First-principles data

* CmPt2 (Fd-3m, #227): r²SCAN DOS(E_F) 0.37 per eV per atom
* Ga2HgMg3Gd3 (P-62m, #189): r²SCAN DOS(E_F) 0.37 per eV per atom
* SnIr4Sc5 (P4/mmm, #123): r²SCAN DOS(E_F) 0.24 per eV per atom
* Tc2As3 (P-1, #2): r²SCAN DOS(E_F) 0.31 per eV per atom
* Ga2PdDy (Cmcm, #63): r²SCAN DOS(E_F) 0.38 per eV per atom
* TiAuZn (P63/mmc): r²SCAN DOS(E_F) 0.52 per eV per atom
* Ga2Ni6Zr3 (Im-3m, #229): r²SCAN DOS(E_F) 0.85 per eV per atom
* LiMg2Ag (Fm-3m): r²SCAN DOS(E_F) 0.32 per eV per atom
* Zr5Ge3P (P63/mcm, #193): r²SCAN DOS(E_F) 0.38 per eV per atom
* Mg3ZnGa2 (Cmmm): r²SCAN DOS(E_F) 0.32 per eV per atom
* Al4NiNd (Cmcm, #63): r²SCAN DOS(E_F) 0.33 per eV per atom
* Mg23Pr6C (Fm-3m, #225): r²SCAN DOS(E_F) 0.65 per eV per atom
* MnY6Te2 (P-62m, #189): r2SCAN+rVV10 DOS(E_F) 0.54 per eV per atom
* CaPd3P2 (C2/m): r²SCAN DOS(E_F) 0.38 per eV per atom
* Ni2CoLa2 (Immm, #71): r²SCAN DOS(E_F) 0.66 per eV per atom
* Al3Au2Sr3 (Cmcm, #63): r²SCAN DOS(E_F) 0.61 per eV per atom